First-principles data

* Co diffusion along the (11-23)[1-100] symmetric tilt grain boundary in hcp Ru: PBEsol (remark: the same calculation in r2SCAN missed its lab check) sum of migration energy along [1-100] and any defect formation energy 1.72 eV